Zn2GeO4 (space group No. 148), on the r2SCAN structure / HSE06 / calculated least direct gap: 4.07 eV; vs measured: band gap = 4.9 eV (300 K)